In-Zn-O in the amorphous phase (In:Zn at. ratio 2:1), Zn atom (bonded to 5 O; to 4 O without the defect; 3.02 Å from the defect) at interstitial H (charge +1; as a hydroxyl; nearest metals Zn at 2.4 Å, In at 2.6 Å, In at 2.7 Å, In at 2.7 Å and Zn at 3.0 Å) / DFT (r2SCAN) (remark: such values missed their lab check; a learned potential made the glass; includes a lasting rearrangement of the glass) / ⁶⁷Zn quadrupole coupling C_Q (eQV_zz/h): -30.1 MHz / quadrupolar asymmetry parameter η$_Q$: 0.79
reactant complex (RC) of the protolysis Ir(NH$_2$)F$_5$(g) + NH$_3$(g) → Ir(NH$_2$)$_2$F$_4$(g) + HF(g), quartet spin state / ωB97X-D3(BJ) / S − S(separated reactants) at 298 K and 1 bar: -130.0 J/(mol K) / r(F–N) for the extra bond linking the two reactants: 2.11 angstrom / Mayer bond order (MBO) of the additional F–N bond linking the reactants: 0.32 / Hirshfeld charge of the first reactant fragment: -0.49 e / excess of spin-up over spin-down electrons on the first reactant's atoms: 2.24
In-Zn-O in the amorphous phase (In:Zn at. ratio 1:3), O atom (neighbours Zn at 1.94 Å (which has 4 O), Zn at 1.98 Å (4 O), In at 2.14 Å (5 O), In at 2.49 Å (6 O); 2.4 Å from the defect) at interstitial H (charge -1; as H on metal; nearest metals Zn at 1.7 Å, In at 1.9 Å, Zn at 2.2 Å, In at 2.5 Å and Zn at 2.9 Å) / DFT (r2SCAN) (remark: not checked against measurements; a learned potential made the glass; usually not the lowest form at this charge; without the cell's charged background, about 0.2 eV higher per unit of positive charge; with the core hole its sign may differ) / O 1s binding energy shift in the initial-state approximation, relative to the O mean in the pristine film: -0.46 eV / initial-state ΔBE(O 1s) vs. the same atom without the defect: -0.61 eV
anatase TiO$_2$:Dy,F (1 Dy replacing Ti, 1 F replacing O, 16-formula-unit cell), lowest-energy configuration found, zero stress, space group Pm, axes of the ideal anatase cell with a ≤ b / r2SCAN+rVV10 (remark: this method missed its lab check; functionals give different space groups; the cell is polar, so this may be a frozen ferroelectric's response) / frequency of the soft mode polarized along a: 249 1/cm / soft-mode frequency ω$_s$ in the b direction: 239 1/cm / c-axis soft-mode frequency: 308 1/cm / fractional soft-mode contribution to ε$_{ion}$ along a: 0.55 / relative contribution of the soft mode to the lattice dielectric constant along b: 0.38 / soft-mode fraction of the ionic dielectric constant along c: 0.22
gaseous Al2Cl6, name: aluminium trichloride dimer / binary-encounter-Bethe (BEB) theory on G0W0 levels//ωB97X-D3(BJ) (remark: this method missed its lab check) / maximum total EI cross section: 23.8 Å²
interstitial N near the interface of SiO2 on Si3N4, 3.1 Å into the amorphous Si3N4 from interface 1, bonded to 1 N + 2 Si at charge +1, bonded to 3 Si at charge -3 / DFT (r2SCAN) (remark: one site in one model; the glass itself may hold the carrier; the same calculation in HSE06 missed its lab check) / ε(+1/0) − E$_{VBM}$, a-Si$_3$N$_4$: 0.25 eV / ε(0/-1) − E$_{VBM}$, a-Si$_3$N$_4$: 0.91 eV
alpha-Al2O3 (R-3c), Zr on Al's site next to Zr on Al's site, charge -2, atom: O with 2 Al at 1.72 to 1.81 Å and 2 Zr at 2.11 to 2.13 Å, 2.1 Å from the defect / PBEsol ΔSCF on r2SCAN geometries (remark: such values missed their lab check) / O 1s XPS chemical shift relative to the defect-free host: -1.94 eV
ligand-exchange reaction Mo(C3H5)(C5H5)(CO)2 + Al(CH$_3$)$_2$Cl → MoCl(C5H5)(CO)2 + Al(CH$_2$CHCH$_2$)(CH$_3$)$_2$ in the gas phase / ωB97M-V//ωB97X-D3(BJ) (remark: not checked against measurements; one step's saddle wasn't found in DFT) / enthalpy of the singlet transition state for step 1 of 2 relative to the separated reactants at 298 K: 93.3 kJ/mol
B-Nb$_2$O$_5$, substitutional Cu impurity at the Nb site, chemical potentials referenced to the elemental phases / r2SCAN with HSE06 band edges (remark: not checked against measurements) / formation energy with the Fermi level at midgap: 10.09 eV / equilibrium charge state for a mid-gap Fermi level: -2 e
amorphous In-Zn oxide (In:Zn = 1:2), Zn atom (bonded to 4 O at 1.91 to 2.06 Å), defect-free, quenched sample 4 / HSE06 on r2SCAN geometries (remark: such values missed their lab check; a learned potential made the glass) / ⁶⁷Zn quadrupole coupling C_Q (eQV_zz/h): 24.0 MHz
N_O near the a-Al$_2$O$_3$/a-In$_3$GaZn$_2$O$_8$ interface, mixed Al/Ga/In coordination (1/1/1), 0.1 Å inside a-In$_3$GaZn$_2$O$_8$ from interface 1 / hybrid DFT (HSE06) (remark: one site in one model; a metastable level; the glass itself may hold the carrier; not converged with the cell's size; this method missed its lab check; includes rebonding) / ΔQ = (Σ m$_i$ ΔR_i²)^½ between charge states +1 and 0: 14.5 amu^½ Å
Y adatom on bare GaN(10$\bar{1}$0) / r2SCAN+rVV10 / shortest distance to an N atom at the transition state of the lowest-barrier hop: 1.97 angstrom / h$_{TS}$ of the easiest hop (zero at the clean surface's outermost atom): 1.77 angstrom / net atomic charge from Bader analysis at the saddle of the easiest hop: 1.53 e / abs(m$_s$) of the adatom from Hirshfeld partitioning, saddle point of the lowest-barrier hop: 0.16 μ_B